Simulation summary

## Ti$_{2}$OSe$_{2}$ (space group P$\bar{3}$m1)
r²SCAN+rVV10 results
D$_{calc}$: 5.27 g/cm³
energy above the lowest-energy combination of other phases: 143 meV per atom
cohesive energy (E$_{coh}$): 5.47 eV atom⁻¹
density of states at the Fermi energy: 0.74 per eV per atom

## SmAlSF$_{4}$ (space group P$\bar{1}$)
r²SCAN+rVV10 results
atomic volume: 14.5 A^3/atom

## (061) Co$_{9}$B surface (space group Cmcm)
r²SCAN results
work function φ: 4.37 eV

## ThFe$_{2}$GeSi (space group I4mm)
r²SCAN results
net spin moment: 0.00 Bohr magnetons per atom